{"formula": "the reaction Mo(C6H6)(CO)3* → Mo(cyclo[CCHCHCHCHCH])(CO)3* + H* on Mo(110) precovered with 11.4 H per nm²", "case": "1.75 nm² cell", "xc": "harmonic transition-state theory on rev-vdW-DF2", "remark": "this method missed its lab check on clean surfaces' barriers; the barrier may be too high, as the path starts above the reactants' lowest state; may be too fast, as any rise to the separated fragments isn't counted", "log10 of the forward rate constant in s⁻¹ (200 °C)": -8.8, "log10 of the forward rate constant in s⁻¹ (300 °C)": -4.7, "log10 of the forward rate constant in s⁻¹ (400 °C)": -1.9, "log10 of the reaction probability per collision from the gas (300 °C, if the layer doesn't block it)": 0.0}
{"formula": "NH3* → NH2* + H* on Ir(111) precovered with 2.9 PF3/nm²", "case": "1.03 nm² surface supercell", "xc": "harmonic transition-state theory on r²SCAN+rVV10//rev-vdW-DF2", "remark": "the same calculation in rev-vdW-DF2 missed its lab check on clean surfaces' barriers", "log10 of the forward rate constant in s⁻¹ (200 °C)": -0.5, "log10 of the forward rate constant in s⁻¹ (300 °C)": 1.8, "log10 of the forward rate constant in s⁻¹ (400 °C)": 3.4, "log10 of the backward rate constant in s⁻¹ (300 °C, per site at unit coverages)": 4.7}
{"formula": "the reaction CHCCHCHCHCCH* → CHCCHCHCHCC* + H* on Rh(100)", "xc": "harmonic transition-state theory on optB88-vdW//rev-vdW-DF2", "remark": "the same calculation in rev-vdW-DF2 missed its lab check on barriers", "log10 of the forward rate constant in s⁻¹ (200 °C)": 4.4, "log10 of the forward rate constant in s⁻¹ (300 °C)": 6.0, "log10 of the forward rate constant in s⁻¹ (400 °C)": 7.1, "log10 of the backward rate constant in s⁻¹ (300 °C, per site at unit coverages)": 7.2}
{"formula": "the reaction Ru(CH2CHCHCH2)(CO)3* → Ru(CH2CHCHCH)(CO)3* + H* on Ru(0001) precovered with 7.5 NH per nm²", "case": "1.59 nm² cell", "xc": "harmonic transition-state theory on optB88-vdW//rev-vdW-DF2", "remark": "the same calculation in rev-vdW-DF2 missed its lab check on clean surfaces' barriers; a ligand is bound by another atom than usual; the layer has a lower arrangement that the search missed; may be too fast, as any rise to the separated fragments isn't counted", "log10 of the forward rate constant in s⁻¹ (200 °C)": 7.9, "log10 of the forward rate constant in s⁻¹ (300 °C)": 8.8, "log10 of the forward rate constant in s⁻¹ (400 °C)": 9.4}